crystal & symmetry & functional & remark & result \\
\hline
melilite-type Be$_2$Ho$_2$O$_7$Si & - & HSE06 & 4f levels left out & computed minimum direct band gap 6.92 eV \\
C$_9$H$_7$ClF$_3$NO$_4$S & #2 & r²SCAN+rVV10 & - & electron band mass 4.00 m0 \\